DFT results

1. amorphous indium gallium zinc oxide with an atomic ratio of In:Ga:Zn = 1:1:2, O atom (bonded to 2 Ga and 1 Zn; 2.79 Å from the defect) at an O vacancy holding one H (charge -1; as H on metal; the missing O was bonded to 2 Ga and 1 Zn; nearest metals Ga at 1.5 Å, Ga at 1.7 Å, Zn at 2.1 Å, Zn at 3.2 Å and Zn at 3.4 Å): r²SCAN (remark: such values missed their lab check; a learned potential made the glass; metals trap two of the electrons, and in HSE06 such forms are almost never as stable as charge +1) quadrupole coupling C_Q of ¹⁷O 5.04 MHz, field-gradient asymmetry η 0.43
2. substitutional In at a top-layer Si site of Co/Si-terminated CoSi2(110): rev-vdW-DF2 height of In above the clean surface's top atoms 0.65 Å, displacement of In from the lattice site 0.74 Å, distance from In to the nearest Co 2.60 Å, distance from In to the nearest Si 2.69 Å, Bader charge of In 0.39 e, largest displacement of a host atom 0.20 Å
3. amorphous Si3N4 with 4.3 NH2 and 4.3 NH per nm², band of the scissor of NH2 bonded to Si (4 modes per cell) at the reacting site before the step N-H* + HfCl4 → N-HfCl3* + HCl, 1.2 nm² cell: PBEsol (remark: such values missed their lab check in r2SCAN+rVV10; one small patch, and a learned potential made the glass) harmonic wavenumber (intensity-weighted mean) 1481 cm-1
4. sinoite (Si2N2O), H_i–P_Si complex, energetically preferred configuration in each charge state: r²SCAN (remark: not checked against measurements) relaxation volume (charge -2, Fermi level at the valence band top) 19.8 Å³, relaxation volume (charge -2, Fermi level at the conduction band bottom) -1.5 Å³, slope of the formation energy with tensile biaxial strain in the (001) plane (charge -2, Fermi level at the valence band top) -266 meV/%, slope of the formation energy with tensile strain under uniaxial stress along [100] (charge -2, Fermi level at the valence band top) -114 meV/%
5. α-cristobalite SiO2(101) with 4.9 single silanols per nm², N atom (in C2H6GaN; bonded to 2 C and Ga; accepting an H bond from O) of the adsorbed product of the step O-Ga(NMe2)2* + H → O-Ga(NMe2)* + HNMe2 (earlier: Ga(NMe2)3 monomer binds at O-H and loses NMe2 as HNMe2), coverage 0.61 per nm²: HSE06 ΔSCF on r2SCAN+rVV10 geometries (remark: its lab check passed, but had no case like this; the product may have lower forms) core-level N 1s binding energy (from the vacuum level of the adsorbate-free surface, calibrated to one measured line) 404.05 eV
6. monoclinic ZrO2, N_O–Ga_Zr complex, charge +1, spin 1/2, on the O site with 3 Zr at a mean 2.09 Å, about C1 symmetry, nucleus: Zr with 6 O at 2.03 to 2.30 Å and 1 N at 2.23 Å, 2.23 Å from the atom with the most spin: DD-PBE0 on HSE06 geometries (remark: this charge is never the stable one) quadrupole coupling eQVzz/h of ⁹¹Zr -53.0 MHz, net spin on the atom (in its Voronoi cell) -0.010 electrons
7. one hydrogen atom introduced into the amorphous Ti42C17N41 structure, in one cell, at the most stable site, with nearby atoms C 1.10, C 2.15, Ti 2.34 Å away: r²SCAN (remark: a learned potential made the glass) vibrational frequency of H in the fixed host (lowest of three modes) 667 cm⁻¹, vibrational frequency of H in the fixed host (middle of three modes) 1258 cm⁻¹, vibrational frequency of H in the fixed host (highest of three modes) 2839 cm⁻¹
8. clean wurtzite ZnO(10-10), surface Zn atom (bonded to 3 O, and to O of the adsorbate; level with the adsorbate-free surface's top heavy atom) beside intact adsorbed MeOH, surface coverage 0.75 nm⁻²: r2SCAN ΔSCF on r2SCAN+rVV10 geometries core-level Zn 2p3/2 binding-energy shift (relative to the substrate's own line) 0.19 eV, initial-state part of the Zn 2p3/2 shift (relative to the substrate's own line) -0.02 eV, final-state (screening) part of the Zn 2p3/2 shift (relative to the substrate's own line) 0.21 eV